Calculated properties

[DFT (r2SCAN)] Au4Cu5Zn, film with its surfaces parallel to the (100) planes, around 13 Å in thickness, indices relative to the ordered structure's axes, outermost Au exchanged for Ag: DOS within ~0.2 eV of EF = 0.269 states/eV per atom
[DFT (r2SCAN)] (311)-oriented WRh3 surface (Pm-3m), 10.4 Å thick: DOS within ~0.2 eV of EF = 0.808 states/eV per atom
[r²SCAN+SOC] (100)-oriented AuAl surface (Pnma), 6.2 Å thick: DOS within ~0.2 eV of EF = 0.387 states/eV per atom
[DFT (r2SCAN)] (010)-oriented V2IrTe6 surface (C2/m), 5.9 Å thick: DOS within ~0.2 eV of EF = 0.481 states/eV per atom, spin polarization around the Fermi energy = 7.84 %, largest atomic spin magnetic moment = 1.876 μB
[DFT-PBEsol] BaSr2Au6, film with its surfaces parallel to the (10-10) planes, ~7 Å thick ({11-20} of the parent hexagonal lattice), outermost Au replaced by Pt: DOS within ~0.2 eV of EF = 0.759 states/eV per atom
[DFT (r2SCAN)] (10-10)-oriented Sc4Ru3Ga surface (R-3m), 6.5 Å thick: DOS within ~0.2 eV of EF = 0.621 states/eV per atom
[DFT-PBEsol] InAl2P2Sb (P3m1): DOS within ~0.2 eV of EF = 0.154 states/eV per atom, Voigt–Reuss–Hill shear modulus = 26.04 GPa, isotropic Young's modulus in the Voigt–Reuss–Hill (VRH) scheme = 68.59 GPa, elastic tensor component C11 = 95.86 GPa, elastic tensor component C12 = 42.26 GPa, elastic tensor component C13 = 40.64 GPa
[HISS] Y3Sb2Te, (10-10) film, about 11 Å thick ({211} on the underlying cubic axes), with Sc for the outermost Y: DOS within ~0.2 eV of EF = 0.483 states/eV per atom
[DFT (LDA)] CaCu2As2 (P4/nmm): DOS within ~0.2 eV of EF = 0.282 states/eV per atom
[DFT-PBEsol] RhCo2 (P4/nmm), (100) surface, 6.5 Å film: DOS within ~0.2 eV of EF = 1.403 states/eV per atom, spin polarization around the Fermi energy = -34.79 %, largest atomic spin magnetic moment = 1.879 μB
[OFR2] (100)-oriented SrCu2AsSb surface (P4/nmm), 8.8 Å thick (remark: doubtful): DOS within ~0.2 eV of EF = 0.497 states/eV per atom
[DFT (LDA)] (100)-oriented CaIrGa3 surface (I4mm), 8.4 Å thick: DOS within ~0.2 eV of EF = 0.557 states/eV per atom
[DFT (r2SCAN)] SrZn2Al5 (Immm), (010) surface, 18.3 Å film: DOS within ~0.2 eV of EF = 0.332 states/eV per atom
[TASK] MgScNiCu (F-43m): DOS within ~0.2 eV of EF = 0.583 states/eV per atom, Fermi velocity averaged over the Fermi surface = 6.068 10⁵ m/s
[DFT (r2SCAN)] (001)-oriented Ni5GeAs2 surface (Immm), 11.2 Å thick: DOS within ~0.2 eV of EF = 0.584 states/eV per atom
[DFT (r2SCAN)] AlSn4, film with its surfaces parallel to the (001) planes, ca. 13 Å thick, outermost tin exchanged for lead: DOS within ~0.2 eV of EF = 0.422 states/eV per atom